DFT results

## TeAsCl (P3m1)
PET-MAD-S 1.6+D3(BJ) (machine-learned potential) results
remark: without LO-TO splitting
top zone-centre optical mode: 232 cm-1

## Ir$_3$Rh$_2$ intermetallic (I4/mmm), neutral v$_\text{Rh}$ defect, in the rhodium-rich limit, using a cell of 25 atoms
r2SCAN results
defect formation energy: 1.97 eV

## Pt$_4$Cu intermetallic (I4/m), (101) face, 9.8 Å thick
MS-B86bl results
electron work function: 5.06 eV

## Ta$_2$S$_3$ (tantalum sulfide) (P6$_3$22)
r2SCAN results
a: 5.736 Å
c lattice constant: 12.57 Å

## Nb3Al2 (P4/mbm), (100) surface, 10.4 Å film
HSE06 results
N(E) within ~0.2 eV of E$_F$: 0.570 states/eV per atom

## Ca7Mg2N6 (C2/m)
HISS results
calculated largest energy gap near the Fermi level: 2.707 eV
calculated electronic gap between occupied and empty levels: 2.707 eV

## Cu2NiAsS4 (I-42m), (100) surface, 13.0 Å film
HISS results
calculated energy gap: 0.00 eV

## RuNi$_2$Cu$_2$ intermetallic (R-3m)
SevenNet-0 (machine-learned potential) results
formation energy per atom: 0.10 eV/atom